Calculated properties

DFT (r2SCAN) gives Sc2HfNi4Ge2Si2 in Immm, orthorhombic an electron occupation of the 4s subshell per germanium atom of 1.3, an occupied Ge 4s band centre relative to E_F of -9.20 eV, an electron occupation of the 4p subshell per germanium atom of 3.2, an occupied Ge 4p band centre relative to E_F of -3.22 eV, an electron occupation of the 3p subshell per silicon atom of 3.2 and an occupied Si 3p band centre relative to E_F of -3.83 eV.
DFT (r2SCAN) gives MnCo2ZnC in P4/mmm an electron occupation of the 2p subshell per carbon atom of 3.6 and an occupied C 2p band centre relative to E_F of -5.50 eV.
DFT (r2SCAN) predicts that K2WO3S in C2/m, monoclinic has an electron occupation of the 3p subshell per sulfur atom of 4.9 and a normalized first moment of the occupied S 3p projected density of states about the VBM of -1.07 eV.
DFT (r2SCAN) predicts that intermetallic Ba2AgAu3Zn4 in P-4m2, tetragonal has an electron occupation of the 3d subshell per zinc atom of 10 and an occupied Zn 3d band centre relative to E_F of -7.51 eV.
DFT (r2SCAN) predicts that intermetallic Pd2Ag5Au2 in P-1, triclinic has an electron occupation of the 4d subshell per palladium atom of 9.5, an occupied Pd 4d band centre relative to E_F of -2.14 eV, an electron occupation of the 4d subshell per silver atom of 9.9, an occupied Ag 4d band centre relative to E_F of -4.62 eV, an electron occupation of the 5d subshell per gold atom of 9.8 and an occupied Au 5d band centre relative to E_F of -4.23 eV.
r2SCAN+rVV10 gives Na4ICl3 in P2/c an electron occupation of the 5p subshell per iodine atom of 5.7, a normalized first moment of the occupied I 5p projected density of states about the VBM of -0.80 eV, an electron occupation of the 3p subshell per chlorine atom of 5.8 and a normalized first moment of the occupied Cl 3p projected density of states about the VBM of -2.03 eV.
r2SCAN+rVV10 predicts that the silver bismuth chloride Ag5BiCl12 in P-1, triclinic has an electron occupation of the 4d subshell per silver atom of 9.6, a normalized first moment of the occupied Ag 4d projected density of states about the VBM of -3.05 eV, an electron occupation of the 6s subshell per bismuth atom of 2.0, a normalized first moment of the occupied Bi 6s projected density of states about the VBM of -9.54 eV, an electron occupation of the 6p subshell per bismuth atom of 1.8 and an electron occupation of the 3p subshell per chlorine atom of 5.4.
r2SCAN+rVV10 gives C10H2F4O2S in P-1, triclinic an electron occupation of the 2p subshell per carbon atom of 2.3, a normalized first moment of the occupied C 2p projected density of states about the VBM of -5.77 eV, an electron occupation of the 1s subshell per hydrogen atom of 0.6, a normalized first moment of the occupied H 1s projected density of states about the VBM of -6.99 eV, an electron occupation of the 2p subshell per oxygen atom of 4.1 and a normalized first moment of the occupied O 2p projected density of states about the VBM of -6.05 eV.
DFT (r2SCAN) predicts that the strontium scandium neptunium oxide SrScNpO6 in P-31c, trigonal has an electron occupation of the 3d subshell per scandium atom of 1.2, a normalized first moment of the occupied Sc 3d projected density of states about the VBM of -2.20 eV, an electron occupation of the 6d subshell per neptunium atom of 1.7, a normalized first moment of the occupied Np 6d projected density of states about the VBM of -3.22 eV, an electron occupation of the 5f subshell per neptunium atom of 3.5 and a normalized first moment of the occupied Np 5f projected density of states about the VBM of -1.86 eV.
DFT (r2SCAN) gives LaRu2Ge2B in P4/mmm, tetragonal an electron occupation of the 5d subshell per lanthanum atom of 2.2, an occupied La 5d band centre relative to E_F of -3.22 eV, an electron occupation of the 4f subshell per lanthanum atom of 0.2, an occupied La 4f band centre relative to E_F of -2.24 eV, an electron occupation of the 4d subshell per ruthenium atom of 7.3 and an occupied Ru 4d band centre relative to E_F of -3.28 eV.
r2SCAN+rVV10 predicts that C11H13NO3 in P2_1, monoclinic has an electron occupation of the 2p subshell per nitrogen atom of 2.5 and a normalized first moment of the occupied N 2p projected density of states about the VBM of -6.70 eV.
DFT (r2SCAN) gives the yttrium manganese iridium phosphide Y2MnIr3P4 in P-4m2, tetragonal an electron occupation of the 4d subshell per yttrium atom of 2.2, an occupied Y 4d band centre relative to E_F of -3.20 eV, an electron occupation of the 3d subshell per manganese atom of 5.7, an occupied Mn 3d band centre relative to E_F of -2.94 eV, an electron occupation of the 5d subshell per iridium atom of 7.9 and an occupied Ir 5d band centre relative to E_F of -3.84 eV.